MoSi2-type Au2Al, (101) slab, 12.4 Å film by DFT-PBEsol -> WF 4.78 eV
HfTi2C2 [R-3m, #166], (11-20) slab, 6.3 Å film by DFT-PBEsol -> WF 3.34 eV
AgRu [R-3m], (11-20) surface, 5.4 Å film by DFT-PBEsol -> WF 4.58 eV
Ta3In [P4/mmm, #123], (110) slab, 9.6 Å film by DFT (LDA) -> WF 5.00 eV
RhPdAs [P-62m, #189], (10-10) slab, 5.6 Å film by mBEEF -> WF 4.69 eV
Sc2Sb [P4/nmm], (101) surface, 14.7 Å film by DFT-PBEsol -> WF 2.82 eV
Ta4NbMo5 [P4/mmm], (110) surface, 4.5 Å film by HSEsol -> WF 4.68 eV
Au2Cu8Ge [C2/m, #12], (110) slab, 9.6 Å film by r2SCAN+SOC -> WF 4.60 eV
Ca4AuAgN2 [Amm2, #38], (010) slab, 8.8 Å film by DFT-r2SCAN -> WF 3.00 eV
Hf2Ti2Se7Te, neutral selenium vacancy defect (v(Se)) (site 7 of 7) in a sheet, 36-atom cell by DFT-HSE06 -> WF 5.00 eV
VRh5, film with its surfaces parallel to the (010) planes, about 11 Å thick, with Pd for the outermost Rh by DFT-r2SCAN -> WF 4.65 eV
Ru4GeSi3 [P4/mmm, #123], (110) slab, 6.2 Å film by DFT-PBEsol -> WF 4.94 eV
NbTi2C3 [P-3m1, #164], (10-10) slab, 10.7 Å film by HSE12 -> WF 4.14 eV
MoNiB2, film with its surfaces parallel to the (001) planes, about 13 Å thick (on the ordered crystal's own axes) by DFT-PBEsol -> WF 4.66 eV
Gd2BiO2 [I4/mmm, #139], (100) slab, 3.9 Å film by DFT-HSE06 (remark: doubtful) -> WF 4.35 eV
LaRhNiSnSb [P4/nmm], (100) surface, 8.8 Å film by SG4 -> WF 3.86 eV